karrooite (MgTi2O5) (Cmcm), C substituting for O (next to 2 Mg and 2 Ti), 1 in 30 by r2SCAN -> energy of substitution 9.08 eV
CuMoTiZr (F-43m), tantalum incorporated on the titanium sublattice, site fraction 1/8 by optB86b-vdW (remark: doubtful: it includes the strain energy of another functional's geometry) -> energy of substitution 0.31 eV
VY2O5 (C2/c), sulfur incorporated on the oxygen sublattice (site 2 of 5), site fraction 1/20 by r2SCAN -> energy of substitution 2.93 eV
Mg5ZnO6 (P-3m1), In substituting for Zn, 1 in 4 by PBEsol -> energy of substitution 2.18 eV